crystal  space group  theory  computed band gap [eV]
La10Ag8ZnCu  I4/mmm  r²SCAN+D3(BJ)  0.00